Within transition-state theory on r²SCAN+rVV10, the reaction O-H* + HfCl4 → O-HfCl3* + HCl at a full inhibitor layer of butanethiol (bound by BuSH → C4H9S* + H*; 0.7 per nm²) on dehydrated amorphous SiO2 with 1.4 free OH groups per nm² and strained, exposed Si atoms (cell footprint 1.45 nm², gas pressure set to 10 Pa) (remark: not checked against measurements; one patch of a glass that a learned potential made; the slab has a lower form; with estimated vibrations) is found to have an Arrhenius activation energy of the reaction from the adsorbed state at 250 °C of 0.76 eV, a log10 of the forward prefactor in s⁻¹ at 250 °C, with the adsorbed state as the initial state of 13.1, a log10 of the rate constant from the adsorbed state in s⁻¹ at 250 °C of 5.8, a log10 of the reverse rate constant in s⁻¹ at 250 °C of 11.9 and a log10 of the reactive sticking coefficient at 250 °C of -1.7.
Within transition-state theory on rev-vdW-DF2//r²SCAN+rVV10, the reaction HfCl4 → HfCl3* + Cl* at a full inhibitor layer of N,N-dimethylaniline (bound by PhNMe2 → C8H10N* + ½ H2; 2.0 per nm²) on clean (110) facet of W (cell footprint 1.48 nm², gas pressure set to 10 Pa) (remark: not checked against measurements; with estimated vibrations) is found to have an Arrhenius activation energy of the reaction from the adsorbed state at 250 °C of 0.22 eV, a log10 of the rate constant from the adsorbed state in s⁻¹ at 250 °C of 11.0, a log10 of the reverse rate constant in s⁻¹ at 250 °C of 12.1 and a log10 of the forward turnover frequency in s⁻¹ at 250 °C, neglecting the reverse reaction of 4.0.
Within transition-state theory on rev-vdW-DF2//r²SCAN+rVV10, the reaction O-H* + Ru(EtCp)2 → O-Ru(EtCp)* + EtCpH (Ru(EtCp)2 = bis(ethylcyclopentadienyl)ruthenium) at a full inhibitor layer of bis(dimethylamino)dimethylsilane (bound by SiMe2(NMe2)2 + H* → SiC4H12N* + C2H7N; 2.0 per nm²) on β-Si3N4(0001) with mixed OH/NH termination (6.0 and 6.0 groups per nm², respectively) (cell footprint 1.50 nm², gas pressure set to 10 Pa) (remark: not checked against measurements; from a constrained structure, not a true saddle; the slab has a lower form; with estimated vibrations) is found to have an Arrhenius activation energy of the reaction from the adsorbed state at 250 °C of 4.20 eV, a log10 of the rate constant from the adsorbed state in s⁻¹ at 250 °C of -27.3 and a log10 of the reactive sticking coefficient at 250 °C of -41.5.
The reaction O-H* + Ru(dmpd)2 → O-Ru(dmpd)* + Hdmpd (Ru(dmpd)2 = bis(2,4-dimethylpentadienyl)ruthenium) on W native oxide, modeled as a-WO3 with 4.1 OH/nm² (cell footprint 1.46 nm², gas pressure set to 10 Pa) was studied in transition-state theory on rev-vdW-DF2//r²SCAN+rVV10 (remark: this method missed its lab check on sticking probabilities; a lower path may exist; one patch of a glass that a learned potential made; the saddle may be that of another motion), where its Arrhenius activation energy of the reaction from the adsorbed state at 250 °C equals 0.18 eV, its log10 of the rate constant from the adsorbed state in s⁻¹ at 250 °C equals 11.4, its log10 of the reverse rate constant in s⁻¹ at 250 °C equals 10.8 and its log10 of the reactive sticking coefficient at 250 °C equals 0.0.
Within transition-state theory on HSE06-D3(BJ)//r²SCAN+rVV10, the reaction [C2H3O2]* + WF6 → F* + [C2H3O2]WF5* at a full inhibitor layer of acetic acid (bound by AcOH + OH* → C2H3O2* + H2O; 5.4 per nm²) on amorphous Al2O3 surface bearing 7.2 OH groups per nm² (cell footprint 1.11 nm², gas pressure set to 10 Pa) (remark: not checked against measurements; an unconfirmed saddle; one patch of a glass that a learned potential made; other bonds change too; the reference layer relaxed to a lower form; the slab has a lower form; with estimated vibrations) is found to have an Arrhenius activation energy of the reaction from the adsorbed state at 400 °C of 1.63 eV, a log10 of the rate constant from the adsorbed state in s⁻¹ at 400 °C of 1.0, a log10 of the reverse rate constant in s⁻¹ at 400 °C of 6.2 and a log10 of the forward turnover frequency in s⁻¹ at 400 °C, neglecting the reverse reaction of -10.0.
Within transition-state theory on rev-vdW-DF2//r²SCAN+rVV10, the reaction O-H* + HfCp2Cl2 → O-Hf(C5H5)2Cl* + HCl (HfCp2Cl2 = dichlorobis(cyclopentadienyl)hafnium) on amorphous Ta2O5 with 4.7 OH per nm² (1.27 nm² cell, gas at 10 Pa) (remark: this method missed its lab check on sticking probabilities; one patch of a glass that a learned potential made; the slab has a lower form; with estimated vibrations) is found to have an Arrhenius activation energy of the reaction from the adsorbed state at 250 °C of 0.55 eV, a log10 of the rate constant from the adsorbed state in s⁻¹ at 250 °C of 6.1, a log10 of the reverse rate constant in s⁻¹ at 250 °C of 10.8 and a log10 of the reactive sticking coefficient at 250 °C of -1.0.
Within transition-state theory on optB88-vdW//r²SCAN+rVV10, the reaction Hf(NMe2)4 → C8H23HfN4* + H* (by C-H scission; Hf(NMe2)4 = tetrakis(dimethylamido)hafnium) at a full inhibitor layer of pyridine (bound by pyridine → C5H4N* + ½ H2; 4.6 per nm²), less one molecule per cell, on clean (110) facet of Mo (cell footprint 1.54 nm², gas pressure set to 10 Pa) (remark: not checked against measurements; with estimated vibrations) is found to have an Arrhenius activation energy of the reaction from the adsorbed state at 250 °C of 0.73 eV, a log10 of the rate constant from the adsorbed state in s⁻¹ at 250 °C of 2.1, a log10 of the reverse rate constant in s⁻¹ at 250 °C of 7.1 and a log10 of the reactive sticking coefficient at 250 °C of -10.4.
Within transition-state theory on r²SCAN+rVV10, the reaction Hf(NMe2)4 → C8H23HfN4* + H* (by C-H scission; Hf(NMe2)4 = tetrakis(dimethylamido)hafnium) at a full inhibitor layer of pyrrole (bound by pyrrole → C4H4N* + ½ H2; 4.0 per nm²) on clean (111) facet of Cu (cell footprint 1.48 nm², gas pressure set to 10 Pa) (remark: not checked against measurements; the inhibitors move aside, over an unknown barrier; with estimated vibrations) is found to have an Arrhenius activation energy of the reaction from the adsorbed state at 250 °C of 0.92 eV, a log10 of the forward prefactor in s⁻¹ at 250 °C, with the adsorbed state as the initial state of 9.9, a log10 of the rate constant from the adsorbed state in s⁻¹ at 250 °C of 1.1, a log10 of the reverse rate constant in s⁻¹ at 250 °C of 8.3 and a log10 of the reactive sticking coefficient at 250 °C of -11.2.
Within transition-state theory on ωB97M-V//r²SCAN+rVV10, the reaction HfCl4 → HfCl4 (which only trades Cl with the surface, and is left with no bond to it) on dimerized Si(100)-(2×1) surface saturated with one Cl atom per dimer atom (cell footprint 1.18 nm², gas pressure set to 10 Pa) (remark: r2SCAN+rVV10 missed its lab check on sticking probabilities) is found to have an Arrhenius activation energy of the reaction from the adsorbed state at 250 °C of 0.81 eV, a log10 of the rate constant from the adsorbed state in s⁻¹ at 250 °C of 3.5 and a log10 of the forward turnover frequency in s⁻¹ at 250 °C, neglecting the reverse reaction of -5.9.
Within transition-state theory on rev-vdW-DF2//r²SCAN+rVV10, the reaction SiMe3(NMe2) → C5H14NSi* + H* (by C-H scission, on the surface's metal atoms; SiMe3(NMe2) = (dimethylamino)trimethylsilane) on (0001)-oriented Ru with a (2×2) superstructure of hcp-bound O (one O per four surface Ru atoms) (cell footprint 1.01 nm², gas pressure set to 10 Pa) (remark: this method missed its lab check on sticking probabilities) is found to have an Arrhenius activation energy of the reaction from the adsorbed state at 250 °C of 0.26 eV, a log10 of the rate constant from the adsorbed state in s⁻¹ at 250 °C of 11.4, a log10 of the reverse rate constant in s⁻¹ at 250 °C of 12.3 and a log10 of the reactive sticking coefficient at 250 °C of -0.1.
The reaction Mo(CO)5* + H2 → Mo(CO)5(H2) (which leaves the surface) on Cu2O(100) with 5.6 bridging OH per nm² (a model of copper's native oxide), carrying the product of Mo(CO)6 → Mo(CO)5* + CO (cell footprint 1.43 nm², gas pressure set to 10 Pa) was studied in transition-state theory on HSE06-D3(BJ)//r²SCAN+rVV10 (remark: not checked against measurements; an upper limit), where its Arrhenius activation energy of the reaction from the adsorbed state at 250 °C equals 0.81 eV, its log10 of the rate constant from the adsorbed state in s⁻¹ at 250 °C equals 3.0, its log10 of the reverse rate constant in s⁻¹ at 250 °C equals 10.3 and its log10 of the reactive sticking coefficient at 250 °C equals -8.9.
Within transition-state theory on optB88-vdW//r²SCAN+rVV10, the reaction RuCp2 → C10H9Ru* + H* (by C-H scission, on the surface's metal atoms; RuCp2 = bis(cyclopentadienyl)ruthenium) at a full inhibitor layer of aniline (bound by aniline → C6H6N* + ½ H2; 4.5 per nm²) on clean TiN(100) (cell footprint 1.78 nm², gas pressure set to 10 Pa) (remark: not checked against measurements; from a constrained structure, not a true saddle; its electronic state is in doubt; with estimated vibrations) is found to have an Arrhenius activation energy of the reaction from the adsorbed state at 250 °C of 3.65 eV and a log10 of the rate constant from the adsorbed state in s⁻¹ at 250 °C of -22.4.
Within transition-state theory on rev-vdW-DF2//r²SCAN+rVV10, the reaction Ru(tmm)(CO)3 → Ru(tmm)(CO)2* + CO (Ru(tmm)(CO)3 = tricarbonyl(trimethylenemethane)ruthenium) on native-oxide model for ruthenium consisting of a disordered RuO2 layer on Ru(0001) with 3.8 OH per square nanometre (cell footprint 1.57 nm², gas pressure set to 10 Pa) (remark: this method missed its lab check on sticking probabilities; includes a change of the surface's moments; its electronic state is in doubt; one patch of a glass that a learned potential made; other bonds change too; the adsorbed molecule has a nearly broken bond; with estimated vibrations) is found to have an Arrhenius activation energy of the reaction from the adsorbed state at 250 °C of 1.14 eV and a log10 of the rate constant from the adsorbed state in s⁻¹ at 250 °C of 3.5.
Within transition-state theory on ωB97M-V//r²SCAN+rVV10, the reaction O-H* + Zr(NMe2)4 → O-Zr(NMe2)3* + HNMe2 (Zr(NMe2)4 = tetrakis(dimethylamido)zirconium) on hydroxylated monoclinic ZrO2(-111), with 4.5 bridging OH per nm² (1.33 nm² cell, gas at 10 Pa) (remark: r2SCAN+rVV10 missed its lab check on sticking probabilities; a lower path may exist; includes a rearrangement of the surface) is found to have an Arrhenius activation energy of the reaction from the adsorbed state at 250 °C of 0.55 eV and a log10 of the rate constant from the adsorbed state in s⁻¹ at 250 °C of 8.1.
The reaction O-H* + Ti(NMe2)4 → O-Ti(NMe2)3* + HNMe2 (Ti(NMe2)4 = tetrakis(dimethylamido)titanium) at a full inhibitor layer of butanethiol (bound by BuSH + OH* → C4H9S* + H2O; 2.7 per nm²), less one molecule per cell, on amorphous TiO2 surface bearing 4.1 OH groups per nm² (cell footprint 1.46 nm², gas pressure set to 10 Pa) was studied in transition-state theory on rev-vdW-DF2//r²SCAN+rVV10 (remark: not checked against measurements; one patch of a glass that a learned potential made; with estimated vibrations), where its Arrhenius activation energy of the reaction from the adsorbed state at 250 °C equals 0.43 eV, its log10 of the rate constant from the adsorbed state in s⁻¹ at 250 °C equals 8.9, its log10 of the reverse rate constant in s⁻¹ at 250 °C equals 7.6 and its log10 of the reactive sticking coefficient at 250 °C equals -0.1.
Within transition-state theory on ωB97M-V//r²SCAN+rVV10, the reaction O-H* + HfCpCl3 → O-Hf(C5H5)Cl2* + HCl (HfCpCl3 = trichloro(cyclopentadienyl)hafnium) at a full inhibitor layer of (dimethylamino)trimethylsilane (bound by SiMe3(NMe2) + H* → SiC3H9* + C2H7N; 2.5 per nm²), less one molecule per cell, on amorphous HfO2 with 6.7 OH per nm² (1.19 nm² cell, gas at 10 Pa) (remark: not checked against measurements; one patch of a glass that a learned potential made; with estimated vibrations) is found to have an Arrhenius activation energy of the reaction from the adsorbed state at 250 °C of 1.47 eV, a log10 of the rate constant from the adsorbed state in s⁻¹ at 250 °C of -0.1, a log10 of the reverse rate constant in s⁻¹ at 250 °C of 10.2 and a log10 of the reactive sticking coefficient at 250 °C of -5.0.
The reaction MoOCl4 → MoOCl3* + Cl* on amorphous MoO3 with 4.1 OH/nm² (model of the native oxide on Mo) (cell footprint 1.46 nm², gas pressure set to 10 Pa) was studied in transition-state theory on rev-vdW-DF2//r²SCAN+rVV10 (remark: this method missed its lab check on sticking probabilities; from a constrained structure, not a true saddle; one patch of a glass that a learned potential made; with estimated vibrations), where its Arrhenius activation energy of the reaction from the adsorbed state at 250 °C equals 0.63 eV, its log10 of the rate constant from the adsorbed state in s⁻¹ at 250 °C equals 6.4, its log10 of the reverse rate constant in s⁻¹ at 250 °C equals 6.4 and its log10 of the forward turnover frequency in s⁻¹ at 250 °C, neglecting the reverse reaction equals 0.0.
The reaction MoCl5 → MoCl4* + Cl* at a full inhibitor layer of (dimethylamino)trimethylsilane (bound by SiMe3(NMe2) → SiC5H14N* + ½ H2; 1.8 per nm²) on clean (111) facet of Pt (cell footprint 1.67 nm², gas pressure set to 10 Pa) was studied in transition-state theory on r²SCAN+rVV10 (remark: not checked against measurements; an unconfirmed saddle; the inhibitors move aside, over an unknown barrier; with estimated vibrations), where its Arrhenius activation energy of the reaction from the adsorbed state at 400 °C equals 0.39 eV, its log10 of the forward prefactor in s⁻¹ at 400 °C, with the adsorbed state as the initial state equals 13.2, its log10 of the rate constant from the adsorbed state in s⁻¹ at 400 °C equals 10.2, its log10 of the reverse rate constant in s⁻¹ at 400 °C equals 9.9 and its log10 of the forward turnover frequency in s⁻¹ at 400 °C, neglecting the reverse reaction equals 4.1.
Within transition-state theory on HSE06-D3(BJ)//r²SCAN+rVV10, the reaction O-H* + Ru(EtCp)2 → O-Ru(EtCp)* + EtCpH (Ru(EtCp)2 = bis(ethylcyclopentadienyl)ruthenium) at a full inhibitor layer of (dimethylamino)trimethylsilane (bound by SiMe3(NMe2) + H* → SiC3H9* + C2H7N; 3.4 per nm²) on amorphous InGaZnO4 surface bearing 6.9 OH groups per nm² (cell footprint 1.16 nm², gas pressure set to 10 Pa) (remark: not checked against measurements; crowded by its periodic images; from a constrained structure, not a true saddle; one patch of a glass that a learned potential made; the slab has a lower form; with estimated vibrations) is found to have an Arrhenius activation energy of the reaction from the adsorbed state at 250 °C of 5.36 eV and a log10 of the rate constant from the adsorbed state in s⁻¹ at 250 °C of -39.0.